* α-cristobalite SiO2(101) with 4.9 single silanols per nm², band of the antisymmetric Si-O stretch of O bonded to two Si (one mode per cell) at the reacting site before the step Si-O-H* + HfCl4 → Si-O-HfCl3* + HCl (earlier: SiCl4 binds at O-H and loses Cl as HCl, then H2O replaces the grafted group's Cl with OH, releasing HCl (three times)), 1.6 nm² cell: r²SCAN+rVV10 (remark: such values missed their lab check in r2SCAN+rVV10) band position (harmonic approximation) 1194 1/cm, harmonic frequency of the deuterated isotopologue (D replacing H) 1194 1/cm
* *Al(CH3)Cl → *Al(CH3) + *Cl over Ni(111): harmonic transition-state theory on RPBE//rev-vdW-DF2 (remark: the saddle is mainly another motion than the bond's breaking) 200 °C forward rate constant, log10(k/s⁻¹) 11.1, 300 °C forward rate constant, log10(k/s⁻¹) 11.3, 400 °C forward rate constant, log10(k/s⁻¹) 11.4, log10 of the reverse rate constant in s⁻¹ at 300 °C, per site at unit coverages 10.9
* interstitial H near the interface of Al2SiO5 on GaN(0001), 2.4 Å into the GaN from interface 2, the N face, (000-1), of GaN against Al2SiO5, bonded to 1 Ga + 1 N at charge +1, bonded to 2 Ga at charge -1: HSE06 (remark: one site in one model; this method missed its lab check) effective Hubbard correlation energy U of the defect at charge 0 -2.74 eV
* LaAlO3 with an amorphous structure, reaction Al-O + CH3OH → Al-OCH3 + H-O of one molecule with one Al-O bond, at one 1.72 Å bond picked for a low transition state, with the attacked Al bonded to 4 O, and the leaving O to 1 Al and 2 La at angles of 103° and 143° to the bond: r²SCAN+rVV10 (remark: a learned potential made the glass) calculated HOMO–LUMO gap at Γ of the initial molecule-free cell 4.15 eV, calculated E_g(Γ) of the cell in the reactant complex 4.19 eV